r2SCAN gives rhombohedral Cu$_{2}$CsSi in R-3m, No. 166 an electron-phonon resistivity at 300 K along the direction of highest conductivity of 18.17 μΩ cm, an electrical resistivity anisotropy ratio (max/min) of 12.96, a phonon-limited resistivity at 77 K from the Ziman formula (r2SCAN) of 5.30 μΩ cm, a phonon-limited (1/ρ)(dρ/dT) at T = 300 K from r2SCAN of 0.35 % per K, an electron transport lifetime τ$_{tr}$ at 300 K (Drude model, r2SCAN) of 7.8 fs and a r2SCAN plasma frequency of 4.89 eV.

r2SCAN gives CdI2-type TiTe$_{2}$ an electron-phonon resistivity at 300 K along the direction of highest conductivity of 62.66 μΩ cm, an electrical resistivity anisotropy ratio (max/min) of 7.56, a phonon-limited resistivity at 77 K from the Ziman formula (r2SCAN) of 15.27 μΩ cm, a phonon-limited (1/ρ)(dρ/dT) at T = 300 K from r2SCAN of 0.354 % per K, an electron transport lifetime τ$_{tr}$ at 300 K (Drude model, r2SCAN) of 9.8 fs and a r2SCAN plasma frequency of 2.38 eV.